DFT results

Formula & System & Theory & Remark & Result \\
\hline
a-InGaZnO (In:Ga:Zn = 2:3:1) & O atom (bonded to 1 In and 2 Ga; 3.67 Å from the defect) at interstitial H (charge -1; as a hydroxyl; nearest metals Ga at 2.4 Å, Ga at 2.8 Å, Zn at 2.8 Å, In at 2.9 Å and In at 3.1 Å) & HSE06 on r2SCAN geometries & such values missed their lab check; a learned potential made the glass; it may ionize in a larger cell; metals trap two of the electrons, and in HSE06 such forms are almost never as stable as charge +1; includes a lasting rearrangement of the glass & ¹⁷O quadrupole coupling constant (C_Q) 5.43 MHz \\
amorphous In-Ga-Zn oxide (In:Ga:Zn = 1:4:1) & O atom (bonded to 1 In, 2 Ga and 1 Zn; 3.94 Å from the defect) at interstitial H (charge -1; as a hydroxyl; nearest metals Ga at 2.3 Å, Ga at 2.5 Å, Ga at 2.5 Å, Ga at 2.6 Å and Ga at 2.7 Å) & LAK on r2SCAN geometries & such values missed their lab check; a learned potential made the glass; it may ionize in a larger cell; metals trap two of the electrons, and in HSE06 such forms are almost never as stable as charge +1 & ¹⁷O quadrupole coupling constant (C_Q) -4.68 MHz \\
amorphous In-Ga oxide (In:Ga = 2:1) & O atom (bonded to 2 In and 2 Ga; 3.65 Å from the defect) at interstitial H (charge -1; as a hydroxyl; nearest metals Ga at 2.3 Å, Ga at 2.4 Å, In at 2.6 Å, In at 2.8 Å and Ga at 3.0 Å) & r2SCAN & such values missed their lab check; a learned potential made the glass; it may ionize in a larger cell; metals trap two of the electrons, and in HSE06 such forms are almost never as stable as charge +1; includes a lasting rearrangement of the glass & ¹⁷O quadrupole coupling constant (C_Q) -2.87 MHz; electric field gradient asymmetry parameter 0.75 \\
amorphous ternary oxide containing indium and zinc in a mole ratio of 2 to 1 & O atom (bonded to 3 In and 1 Zn; 2.68 Å from the defect) (the lower in coupling of 2 such) at an O vacancy holding two H (charge 0; as two H on metals; the missing O was bonded to 4 In; nearest metals In at 1.9 Å, In at 2.1 Å, In at 2.4 Å, In at 2.6 Å and In at 3.4 Å) & LAK on r2SCAN geometries & such values missed their lab check; a learned potential made the glass; the sign means little, as η is near 1 & ¹⁷O quadrupole coupling constant (C_Q) -2.51 MHz \\